DFT results

Hf3N4 in I41/amd, Al substituting for Hf (4-fold site), 1 in 12; PBE; net spin moment of the cell 0.991 μB; largest spin moment on one atom 0.091 μB
tetragonal WSi2 in I4/mmm, neutral Si vacancy, 27-atom cell; PBEsol; mean outward shift of the defect site's first shell of neighbours -0.015 Å; largest shift of a host atom 0.136 Å
L12 PdCu₃ in Pm-3m, (111) face, 8.6 Å thick film; PBE; mean distance to the nearest neighbour 2.597 Å; distance between the film's outermost nuclei 6.457 Å; shortest distance between two atoms 2.581 Å
Hf3ZrSi4S4 in I4mm; PBEsol; bulk modulus 145 GPa
Re₂C in P6₃/mmc, neutral carbon self-interstitial, rhenium-rich, 24 atoms/cell; RPBE (remark: doubtful: it includes the strain energy of another functional's geometry); formation energy 3.64 eV
KCaCO₃F in P-6m2, (11-20) face, 7.7 Å thick film; LDA; ionization potential 5.79 eV
La₄CuNiO₈ in Cmmm; r2SCAN; magnetic moment 0.07 μB/atom
zinc germanium arsenide (ZnGeAs₂) in R3m, (11-20) face, 8.0 Å thick film; PBE+D3(BJ); electron affinity 4.61 eV [experiment: ZnGeAs2 (chalcopyrite, I-42d): electron affinity = 4.2 eV]
Sc₃AlN₄ in C2/m, (010) face, 7.7 Å thick film; HSE03; electron affinity 2.39 eV
Mg₃SSe₂ in I-4m2, (100) face, 8.3 Å thick film; HSE06@PBE; theoretical smallest direct gap 3.821 eV
Hf₂MoWO₁₀ in Cm; PBEsol; volume 13.5 Å³/atom
GePbCSn in R3m, (11-20) face, 8.1 Å thick film; PW91+SOC (remark: doubtful: it includes the strain energy of another functional's geometry); surface energy 0.56 J/m2
In₂Al₃As₅ in Imm2, (100) face, 8.3 Å thick film; PBE0@PBE; theoretical smallest direct gap 2.390 eV
Al₃PAs₂ in Cc, (010) face, 6.0 Å thick film; revPBE; electron affinity 5.03 eV
wurtzite SiGe, (10-10) face, H-passivated thin film, t = 6.8 Å; PBEsol; ionization potential 4.53 eV
Hf₂Se₃S, 2D sheet; MACE-MPA-0+D3(BJ) (machine-learned potential) (remark: doubtful: the cell and its end members may not have kept one structure); energy of mixing from HfS2 and HfSe2 as such sheets 4.761 meV/atom